DFT results

At the r2SCAN level, monoclinic Li3Mn2CAs2 (C2/m, #12) shows a lead of the best altermagnetic order over the best other of 0.0 meV per magnetic atom, a mean altermagnetic splitting of 0.073 eV and a largest altermagnetic splitting of 0.24 eV.
At the PBEsol level, orthorhombic LiCuFe2Te2Se2 (P2221, #17) shows a lead of the best altermagnetic order over the best other of 89.4 meV per magnetic atom, a mean altermagnetic splitting of 0.042 eV, a largest altermagnetic splitting of 0.27 eV and a spin polarisation of a current along its best direction of 5 %.
According to r2SCAN+U, rhombohedral KFe3O5 (R32, #155) has a lead of the best altermagnetic order over the best other of 30.6 meV per magnetic atom and a largest altermagnetic splitting of 0.06 eV.
According to r2SCAN+U, rhombohedral FeF3 (R-3c, #167) has a lead of the best altermagnetic order over the best other of 41.2 meV per magnetic atom and a largest altermagnetic splitting of 0.14 eV.